crystal & space group & theory & states at the Fermi level [per eV per atom] \\
\hline
Sc2ZnGe2 & P4/mbm & r²SCAN & 0.33 \\
Bi2 Ca1 In3 & C2/c & r²SCAN+rVV10 & 0.32 \\
Cu1 Ni5 Ti4 & P4/mmm & r²SCAN & 0.78 \\
Hf1 Sc2 & C2/m & r²SCAN & 0.75 \\
Bi4 La3 Pt3 & I-43d & r²SCAN+rVV10 & 0.76 \\
MnPd9Al2 & P4/mmm & r²SCAN & 0.78 \\
Ga4 La2 Pd3 Sc1 & P-4m2 & r²SCAN & 0.71 \\
Ge2 Mg1 Ni3 & P6$_3$/mmc & r²SCAN & 0.44 \\